DFT results

PbZnSnSe4 (I-4) (uniaxial strain ∥ [001]: -2%) was studied in PET-OMAD-S (machine-learned potential), where its energy relative to the unstrained structure equals 0.811 meV/atom and its uniaxial stress σ (positive in tension) equals -0.298 GPa.
CoCu3 (Cmmm) (biaxially strained by +1.5% in the (001) plane) was studied in PET-OMat-S (machine-learned potential), where its energy relative to the unstrained structure equals 4.511 meV/atom and its direction-averaged in-plane stress σip (positive for tension) equals 4.096 GPa.
A sheet of PbO (+1.5% biaxial strain in its plane) was studied in PBEsol, where its energy relative to the unstrained structure equals 3.032 meV/atom and its mean in-plane stress (σxx + σyy)/2 (negative in compression) equals 0.794 N/m.
InGaAl2O6 (Cm) (+0.5% biaxial strain in the (001) plane) was studied in PET-MAD-S 1.6 (machine-learned potential), where its energy relative to the unstrained structure equals 0.220 meV/atom and its direction-averaged in-plane stress σip (positive for tension) equals 0.653 GPa.